Computed values

Compound & Space group & Case & Method & Result \\
\hline
Zn3CuMg & P-3m1, #164 & - & r²SCAN & V/N 15 Å³ per atom \\
GeO & Pnma, #62 & - & r²SCAN+rVV10 & calculated VBM–CBM gap 1.4 eV \\
Pd8Mn & C2/m, #12 & - & r²SCAN & max. atomic moment 4.18 μB; magnetisation μ0M 0.58 T; absolute DOS spin polarization at EF 39 %; min(E_non-FM) − EFM 36 meV per magnetic atom \\
Y2Fe3Ru & R-3m & (10-17) surface & GGA-PBEsol & E_surf 2.0 J/m2 \\
SrAu & Pm-3m & - & r²SCAN+rVV10 & net magnetic moment μ 0.0 μB per atom \\
(001)-oriented TiLu4N5 surface & I4/m, #87 & - & r²SCAN & vacuum work function 2.1 eV \\
MgBO2F & Pbca, #61 & gap: G0W0, wavelength: 150, thickness: 500 & r²SCAN & calculated Kane energy parameter of the lowest vertical band-to-band transition 0.00 eV \\
Al2PtMn4B4O12 & I-42m, #121 & - & r²SCAN+U & ΔHf -2.4 eV atom⁻¹ \\